Calculated properties

- rhombohedral AgScO$_{2}$(0001) with an orthorhombic BaCO$_{3}$(001) overlayer: r2SCAN+rVV10 work of separation 1.27 J m-2, closest atomic contact across the interface 2.10 Å, interfacial dipole shift -0.301 eV
- Au$_{3}$Al on a-ZrO$_{2}$: r²SCAN (remark: a learned potential made the glass) work function of the separated electrode 4.51 eV, unrelaxed W$_{sep}$ 1.59 J m-2